Simulation summary

adsorbate-free Ta(110), surface Ta atom (bonded to H and 10 Ta, and to 2 C of the adsorbate; 0.1 Å above the adsorbate-free surface's top heavy atom) beside reacted ZnEt2 (split into C2H5Zn (on Ta) and C2H5 (on Ta)), coverage 0.81 × 10¹⁴ cm⁻² / PBEsol ΔSCF on r2SCAN+rVV10 geometries (remark: its lab check passed, but had no case like this; other products may be lower) / binding energy of the Ta 4f7/2 photoemission line (zero at the Fermi level, calibrated using one measured line): 22.10 eV / Ta 4f7/2 relative binding energy (substrate line set to zero): 0.53 eV
a free-standing (112) film of 8 cation layers cut from tetragonal (P42/nmc) ZrO2, indexed on a 3.6 × 3.6 × 5.2 Å cell, with 3 HF taken up on each face per 37 Å² cell / r2SCAN on r2SCAN+rVV10 geometries (remark: not checked against measurements; the bare film is only metastable; it may have no barrier to the lower form; only metastable) / [E(slab + n HF) − E(bare slab) − n E(HF)]/n: -2.094 eV
amorphous HfO2 on amorphous SiO2, O atom (bonded to 2 Si at 1.65 to 1.72 Å and 1 Hf at 2.40 Å; 3.5 Å from the defect's centre; 1.5 Å into the amorphous SiO2 from the interface) at interstitial H (charge +1; 0.9 Å into the amorphous SiO2 from the interface) in a stack / HSE06 ΔSCF (remark: atoms' shifts narrowly missed their lab check; one small model of the interface; includes this model's interface dipole) / O 1s core-level shift with respect to the mean binding energy in the interior of a-HfO2 without the defect: 2.81 eV
PtAl2 (Fm-3m), Hf on Pt's site, rich limits set by the pure elements or spontaneous vacancies, ignoring other compounds / DFT (r2SCAN) (remark: not checked against measurements) / defect formation energy of dissolved Hf, Pt-rich chemical potentials, bulk Hf reference: 4.89 eV / defect formation energy of dissolved Hf, Al-rich chemical potentials, bulk Hf reference: 1.99 eV
aqueous conversion of [Zr(C4H4O4)(OH)2(H2O)2] (distorted octahedral, singlet, ligand bound by 2 carboxyl O) to [Zr(C4H5O4)(OH)3(H2O)2] (octahedral, singlet, ligand bound by 1 carboxyl O, protonated at carboxyl O), balanced by liquid water; ligand, in any protonation state: succinate / PBE0-D3(BJ)/SMD//B3LYP-D4 with no outer waters (remark: not checked against measurements) / standard-state Gibbs free energy change (25 °C): -1.5 kJ/mol
the gas-phase oxidative addition RhCl(PF3) + HF → RhHClF(PF3) / ωB97M-V//ωB97X-D3(BJ) (remark: this method missed its lab check on activation energies) / enthalpy barrier at 298 K with respect to the free reactants on the singlet potential energy surface: 33.9 kJ/mol
a shorted capacitor of tetragonal (P4mm) PbZr0.5Ti0.5O3 (001) between Ir-ended IrAl(001) electrodes, 16 cation planes thick, ending in (Zr,Ti)O2 below and PbO above, ordered alloy, CsCl-type IrAl strained to fit the film, abrupt single-domain model, polarized toward the top interface, at the interface that the polarization points away from / r2SCAN+rVV10 (remark: not checked against measurements; the electrode is strained by up to 5.7%) / area-normalised count of contacts from film titanium to electrode iridium: 12.6 per nm² / shortest distance from a film titanium atom to an electrode iridium atom: 3.14 angstrom / average Ti(film)–Ir(electrode) contact distance: 3.14 angstrom
elementary step BH2* + * → BH* + H* on Rh(100) / harmonic transition-state theory on rev-vdW-DF2 (remark: this method missed its lab check on barriers) / log10 k_fwd (s⁻¹) at 200 °C: 11.9 / log10 k_fwd (s⁻¹) at 300 °C: 12.2 / log10 k_fwd (s⁻¹) at 400 °C: 12.4 / log10(k_rev/s⁻¹) at 300 °C, per site at unit coverages: 10.2